First-principles data

[PBEsol on r2SCAN+rVV10 geometries] PbTiO3 perovskite, film orientation: (110), biaxial strain: 0%, SG: P1, axes: pseudocubic, a ≤ b (remark: not checked against measurements): average Born effective charge of Pb along the a axis = 3.76 e, mean Born effective charge Z*_bb of Pb = 3.49 e, average Born effective charge of Pb along the c axis = 3.73 e, average Born effective charge of Ti along the a axis = 6.33 e, mean Born effective charge Z*_bb of Ti = 5.42 e, average Born effective charge of Ti along the c axis = 5.93 e